Simulation summary

* tetragonal Pu3Ga in P4mm: rMS-RPBEl total magnetic moment per atom 0.00 μB per atom
* tetragonal Nb2Mn4GeSi in P4/mmm: GGA-PBEsol total magnetic moment per atom 0.15 μB per atom
* tetragonal CrCo4Ga3 in P4/mmm, at 4 GPa: TASK total magnetic moment per atom 0.52 μB per atom; vs experimental value: CoCr0.25Ga0.75 (alloy) at ambient pressure: saturation moment per atom 0.35 μB (0 K, quenched, bulk magnetic measurements)
* NbMnCoPt in Pmmm: r²SCAN total magnetic moment per atom 0.72 μB per atom
* FeS2I in C2/m, +3% biaxial strain in the (001) plane: GAM total magnetic moment per atom 0.00 μB per atom
* trigonal Na2IrF6 in P-31m, under biaxial strain of -0.5% in the (0001) plane: HSE total magnetic moment per atom 0.11 μB per atom
* tetragonal Mn3Co4Pb in P4/mmm: GGA-PBEsol total magnetic moment per atom 1.63 μB per atom
* rhombohedral VMn3Se6 in R-3, under biaxial strain of -0.8% in the (0001) plane: r²SCAN total magnetic moment per atom 1.40 μB per atom
* NiCo6Ag in P4/mmm, at 3 GPa: r²SCAN total magnetic moment per atom 1.52 μB per atom
* tetragonal LuFeNSe in P4/mmm: HSEsol (remark: not the ground state) total magnetic moment per atom 0.97 μB per atom
* tetragonal CeVO4 in I41/a: HSE total magnetic moment per atom 0.17 μB per atom
* Ra2LaOsO6 in Fm-3m, +3% biaxial strain in the (001) plane: MS1 total magnetic moment per atom 0.30 μB per atom
* MnTeS2 in R-3m, +1% biaxial strain in the (0001) plane: r²SCAN-L total magnetic moment per atom 0.52 μB per atom
* tetragonal Gd2Au2In in P4/mbm: r²SCAN total magnetic moment per atom 3.00 μB per atom
* tetragonal Co5Al in P4/mmm: r²SCAN total magnetic moment per atom 1.43 μB per atom
* tetragonal Gd2Pt5Si2 in P4/mmm: optB86b-vdW+U total magnetic moment per atom 1.58 μB per atom